First-principles data

spin-polarised G0W0 from HSE06 gives SrCu2O3 (space group Cmmm) a height of the lowest empty d state above the conduction band bottom from one-shot GW on top of HSE06 of 0.00 eV.
spin-polarised G0W0 from HSE06 gives AlVO3 (space group R-3) (start: HSE06) a height of the lowest empty d state above the conduction band bottom from one-shot GW on top of HSE06 of 0.00 eV.